DFT results

Q: What does HISS give for interstitial Co in diamond cubic Si [Fd-3m] (net spin 2 μB at charge +1 and 1 μB at charge 0) (remark: the spin is unsure; a lower electronic state was found; one charge would lose its carrier to a band; such values missed their lab check)?
A: The energy released on relaxing charge state +1 from the equilibrium geometry of charge state 0 to its own is 0.24 eV, the Huang–Rhys factor in charge state +1, starting from the geometry of charge state 0 is 12, the effective phonon frequency ħΩ for charge state +1 in the +1/0 configuration coordinate diagram is 19 meV, the energy released on relaxing charge state 0 from the equilibrium geometry of charge state +1 to its own is 0.09 eV, the Huang–Rhys factor in charge state 0, starting from the geometry of charge state +1 is 5.6 and the effective phonon frequency ħΩ for charge state 0 in the +1/0 configuration coordinate diagram is 16 meV.

Q: What does PBEsol on r2SCAN+rVV10 geometries give for a vacuum-separated HfO2 (110) slab containing 6 cation planes and constructed from the tetragonal structure (space group P42/nmc) (indexed using lattice constants 3.6 × 3.6 × 5.2 Å, O-to-N exchange, 1 × (3 O out, 2 N in) per face per lateral cell of 26 Å²) (remark: not checked against measurements; it may have no barrier to the lower form; only metastable)?
A: The surface energy γ (mean of both faces, relative to the crystal and free NH3 and H2O at 0 K) is 4.6 J m⁻², the energy with respect to the bulk monoclinic (P21/c) phase and isolated NH3 and H2O molecules at 0 K is 1368.5 meV per cation and the magnitude of the vacuum potential step across the slab is 0.00 eV.

Task: estimate the rev-vdW-DF2//r2SCAN+rVV10 result for the etch step (*Ge)GeCl3 + *Ge-Cl → *Ge-*Ge + GeCl4(g), where the two that stay were already bonded before the step (GeCl4 leaving, with a neighbour's Cl; once the site has reacted with 2 Cl2) on Ge(100)-(2×1) surface with every surface dimer terminated by one Cl per atom (lateral cell area of 1.28 nm²) (remark: r2SCAN+rVV10 missed its lab check on barriers; includes the strain of a crowded layer).
Answer: kinetic barrier 0.21 eV and reverse activation energy from the adsorbed products 0.57 eV

Task: estimate the DFT (r2SCAN) result for C interstitial at the coincidence-site interface between Si-terminated NiSi2(111) and Ta-terminated WC-type TaN(0001) (areal solute density 1/0.88 nm⁻², commensurate 7:12 surface cells, θ = 10.9°, ε(TaN) = -1%, -1%) (remark: not checked against measurements; an idealized interface, with no sites tried inside the TaN; the host has moments that may be an artifact; the conductor would break within itself first).
Answer: E_seg^FS, interstitial solute from bulk NiSi2 to the TaN fracture surface (negative = bound) -3.83 eV

Q: What does ωB97M-V without VV10//ωB97X-D3(BJ) give for gaseous MgCl(OSiMe3) (name: chloro(trimethylsiloxo)magnesium)?
A: The molecular dipole moment is 0.98 D.

Q: What does r2SCAN ΔSCF on r2SCAN+rVV10 geometries give for a surface Ru atom (bonded to 6 Al and 4 Ru, and to Mo of the adsorbate; 0.2 Å below the adsorbate-free surface's top heavy atom) beside reacted MoF6 (split into F5Mo (on Al and Ru) and F (on Al and Ru)) on clean RuAl(110) (surface concentration Γ = 1.00 nm⁻²) (remark: its lab check passed, but had no case like this; its calibration, in a metal, may not carry over; other products may be lower)?
A: The ruthenium 3d5/2 electron binding energy below the Fermi level after calibration against a single experimental peak is 279.51 eV.

Task: estimate the CCSD(T)//ωB97X-D3(BJ) result for the gas-phase dissociation ReI2 → ReI + I (remark: not checked against measurements; a ground state's spin is unsure).
Answer: bond dissociation energy D_0 3.28 eV

Task: estimate the transition-state theory on ωB97M-V//r2SCAN+rVV10 result for the reaction O-H* + SnCl4 → O-SnCl3* + HCl on a-Si2N2O surface with 1.7 NH2 nm⁻², 3.4 OH nm⁻² and 3.4 NH nm⁻² (supercell area 1.18 nm², p_gas = 10 Pa) (remark: r2SCAN+rVV10 missed its lab check on sticking probabilities; its edge-sharing tetrahedra may be unusually reactive; one patch of a glass that a learned potential made; the slab has a lower form; with estimated vibrations).
Answer: log10(r_net / s⁻¹) per site at 150 °C, competing reactions neglected 1.0, log10(r_net / s⁻¹) per site at 250 °C, competing reactions neglected 0.7, log10(r_net / s⁻¹) per site at 350 °C, competing reactions neglected 0.3 and log10(r_net / s⁻¹) per site at 450 °C, competing reactions neglected 0.0